Simulation summary

crystal; system; method; remark; result
H-capped silicon (100)-(2×1) surface, one H on each atom of the dimers; reaction Si-H* + Ru(dmbd)(CO)3 → Si-Ru(CO)3(dmbd·H)* (Ru(dmbd)(CO)3 = tricarbonyl(2,3-dimethylbutadiene)ruthenium), A = 1.18 nm² per cell; rev-vdW-DF2//r2SCAN+rVV10; "r2SCAN+rVV10 missed its lab check on barriers; the saddle may be that of another motion"; "transition-state energy relative to the adsorbed state 1.42 eV; ΔE‡ relative to the separated reactants 0.91 eV"
hydroxylated α-cristobalite SiO2(101) (4.9 OH/nm², single silanols); "etch step (*O)2ZrF2 + HCl(g) → (*O)ZrClF2···*OH (HCl adding across the Zr-O back bond; once the site has reacted with 1 HF; Zr in place of the reacting Si atom; the site also has a dative bond to *OH), simulation cell of 1.63 nm²"; RPBE//r2SCAN+rVV10; r2SCAN+rVV10 missed its lab check on barriers; "ΔE‡ relative to the adsorbed reactants 0.22 eV; saddle-point energy relative to the separated-reactant asymptote 0.27 eV; backward barrier 0.29 eV; overall forward barrier (maximum energy rise between any two states in reaction order) 0.27 eV"